A Ta atom (bonded to 5 N) of intact adsorbed Ta(NMe2)5 on bare C54-phase TiSi<sub>2</sub>(001) (coverage = 0.64/nm2) was studied in PBEsol ΔSCF on r2SCAN+rVV10 geometries (remark: its lab check passed, but had no case like this; the thin slab distorts; the surface is metastable, as it has a lower form; its calibration, in a metal, may not carry over; at best metastable, as a reacted form is lower; a charge-transfer final state, so the main line may lie higher; less sure for a transition metal in a compound), where its BE(Ta 4f7/2) relative to the Fermi edge with single-line experimental calibration equals 24.48 eV.
A surface Ta atom (bonded to 5 N, and to Si of the adsorbate; 0.5 Å below the adsorbate-free surface's top heavy atom) beside intact adsorbed SiF4 on distorted form of the adsorbate-free c-TaN(100) surface (coverage = 0.65/nm2) was studied in r2SCAN ΔSCF on r2SCAN+rVV10 geometries (remark: its lab check passed, but had no case like this; the thin slab distorts; the surface is metastable, as it has a lower form; partly dissociated, with a bond stretched by over 18%; the slab is probably too thin, so it may be 0.4 eV off; its calibration, in a metal, may not carry over), where its BE(Ta 4f7/2) relative to the Fermi edge with single-line experimental calibration equals 23.76 eV.
A surface Ta atom (bonded to H and 10 Ta, and to C and Si of the adsorbate; 0.2 Å above the adsorbate-free surface's top heavy atom; one of 2 alike) beside reacted SiMe3Cl (split into C3H9Si (on Ta) and Cl (on Ta)) on adsorbate-free Ta (110) facet (coverage = 0.81/nm2) was studied in PBEsol ΔSCF on r2SCAN+rVV10 geometries (remark: its lab check passed, but had no case like this; other products may be lower), where its BE(Ta 4f7/2) relative to the Fermi edge with single-line experimental calibration equals 22.07 eV and its Ta 4f7/2 chemical shift referenced to the substrate's own Ta 4f7/2 line equals 0.50 eV.
Within r2SCAN ΔSCF on r2SCAN+rVV10 geometries, a Ta atom (bonded to 4 N) of intact adsorbed Ta(NtBu)(NEt2)3 on bare NiSi (010) substrate (Pnma axes, b < a, c) (coverage = 0.44/nm2) (remark: its lab check passed, but had no case like this; the thin slab distorts; the surface is metastable, as it has a lower form; its calibration, in a metal, may not carry over; less sure for a transition metal in a compound) is found to have a BE(Ta 4f7/2) relative to the Fermi edge with single-line experimental calibration of 24.40 eV.
A Ta atom (in Cl3Ta; bonded to 3 Cl, and to 3 O of the surface) of the adsorbed product of the step O-H* + O-TaCl4* → (O)2TaCl3* + HCl (earlier: TaCl5 binds at O-H and loses Cl as HCl) on a-Ta<sub>2</sub>O<sub>5</sub> functionalized with OH at 4.7 groups/nm² (coverage = 0.79/nm2) was studied in r2SCAN ΔSCF on r2SCAN+rVV10 geometries (remark: its lab check passed, but had no case like this; one small patch, and a learned potential made the glass; the surface is metastable, as it has a lower form; its calibration, in a metal, may not carry over; the product may have lower forms; less sure for a transition metal in a compound), where its BE(Ta 4f7/2) relative to E<sub>vac</sub> of the surface prior to adsorption (single-line experimental calibration) equals 30.65 eV.
Within PBEsol ΔSCF on r2SCAN+rVV10 geometries, a Ta atom (in C8H24N4Ta; bonded to 4 N, and to O of the surface) of the adsorbed product of the step O-H* + Ta(NMe2)5 → O-Ta(NMe2)4* + HNMe2 on hydroxylated (010) surface of β-Ga<sub>2</sub>O<sub>3</sub> with OH densities of 5.8 nm⁻² (terminal) and 5.8 nm⁻² (bridging) (coverage = 0.73/nm2) (remark: its lab check passed, but had no case like this; its calibration, in a metal, may not carry over; the product may have lower forms; less sure for a transition metal in a compound) is found to have a BE(Ta 4f7/2) relative to E<sub>vac</sub> of the surface prior to adsorption (single-line experimental calibration) of 28.67 eV.